{"compound": "Pb2ZnSnTe4", "space_group": "P4/mmm", "method": "r²SCAN", "density of states N(E) averaged over approximately EF ± 0.2 eV [states/eV per atom]": 0.137}
{"compound": "ZnHfN2", "space_group": "I4_1/amd", "method": "vdW-DF-cx", "orientationally averaged effective hole mass (harmonic average) [m0]": 0.563}
{"compound": "In3GaN3Sb", "space_group": "P3m1", "system": "under uniaxial strain of +1.5% in the [0001] direction", "method": "r2SCAN+rVV10", "mean ε_trans [%]": -0.090}
{"compound": "Hg2CdSeTe2", "space_group": "P3m1", "method": "PET-MAD-S 1.6 (machine-learned potential)", "c44 [GPa]": 10.11, "Poisson's ratio (Voigt–Reuss–Hill average)": 0.367, "longitudinal sound speed in the polycrystalline material [km s⁻¹]": 2.839, "polycrystalline transverse sound velocity [km s⁻¹]": 1.299, "θD from the mean sound velocity [K]": 135.4}
{"compound": "NiSi2", "space_group": "Fm-3m", "system": "+1.5% biaxial strain in the (001) plane, other dimensions held", "method": "GFN1-xTB (tight binding)", "lowest ω_opt(Γ) (< 0 if imaginary) [cm-1]": 154.8}
{"compound": "VRh2Ga", "space_group": "I4/mmm", "method": "PBEsol", "mean atomic volume [Å3/atom]": 13.4}
{"compound": "Ta4Nb5", "space_group": "I4/mmm", "method": "SCAN", "remark": "doubtful: it includes the strain energy of another functional's geometry", "formation energy per atom [eV per atom]": 0.00}
{"compound": "La2RhPt3Si4", "space_group": "P-4m2", "method": "PET-OMAD-S (machine-learned potential)", "mean atomic volume [Å3/atom]": 17.7}
{"compound": "TiMoS4", "space_group": "P-6m2", "method": "r²SCAN", "density of states N(E) averaged over approximately EF ± 0.2 eV [states/eV per atom]": 0.274}
{"compound": "ScIrRuB2", "space_group": "I-4m2", "method": "PBEsol", "B0 [GPa]": 215}
{"compound": "Pb2BeSnTe4", "space_group": "P2/m", "method": "r²SCAN", "mean atomic volume [Å3/atom]": 30.3}
{"compound": "Ti5W4", "space_group": "I4/mmm", "method": "PBEsol+DMFT", "calculated energy band gap [eV]": 0.00}
{"compound": "Fr2ZnCdAs2", "space_group": "P-6m2", "system": "(0001) in-plane biaxial strain of +1%", "method": "PET-MAD-S 1.6 (machine-learned potential)", "mean atomic volume [Å3/atom]": 34.9}
{"compound": "Cd2InVAs4", "space_group": "I-4", "method": "PET-OMat-S (machine-learned potential)", "B0 [GPa]": 50}
{"compound": "V3C", "space_group": "Pmmn", "method": "mBEEF", "remark": "doubtful: it includes the strain energy of another functional's geometry", "formation energy per atom [eV per atom]": -0.34}
{"compound": "Hf3Ge2", "space_group": "P4/mbm", "system": "at 7.5 GPa", "method": "HSE03", "mean atomic volume [Å3/atom]": 18.0}